First-principles data

When MoTa$_{3}$As$_{3}$P [Cm] is calculated with r²SCAN, the electronic density of states near the Fermi level (within about 0.2 eV) is 0.372 states/eV per atom.
When WRu2Al [P4/mmm] is calculated with OFR2, the electronic density of states near the Fermi level (within about 0.2 eV) is 0.554 states/eV per atom and the avg. Fermi velocity v$_{F}$ is 4.933 10⁵ m/s.
When ZnMg$_{4}$Ca$_{2}$(0001) surface [R$\bar{3}$m] (22.2 Å film) is calculated with GGA-PBEsol, the electronic density of states near the Fermi level (within about 0.2 eV) is 0.603 states/eV per atom.
We ran r²SCAN on Cu$_{4}$PtCo(10$\bar{1}$0) surface [P$\bar{3}$m1] (9.0 Å film) and found that its electronic density of states near the Fermi level (within about 0.2 eV) is 0.519 states/eV per atom, its degree of spin polarisation around E$_{F}$ is -29.05 % and its maximum local spin moment is 2.018 μB.